Calculated properties

At the SevenNet-l3i5+D3(BJ) (machine-learned potential) level, trigonal SrNb2Se6 in #162 shows a shear modulus (Hill average) of 7.91 GPa, a Young's modulus (Hill average) of 22.35 GPa, an elastic constant C11 of 64.91 GPa, an elastic constant C12 of 46.55 GPa, an elastic constant C13 of 31.84 GPa and an elastic constant C33 of 46.54 GPa. At the HSE06 level, trigonal Zr2NbSe3Te3 in #156 shows a density of states within about 0.2 eV of the Fermi level of 0.348 states/eV per atom. At the HISS level, tetragonal Fe5CoPd2Ni2 in #123 ((001) biaxial strain, ε = +2%) shows a net magnetic moment of 2.0 μB per atom. At the HSE06 level, tetragonal Eu4Sb2O in #139 ((001) biaxial strain, ε = +2.4%) shows a calculated band gap of 0.0 eV.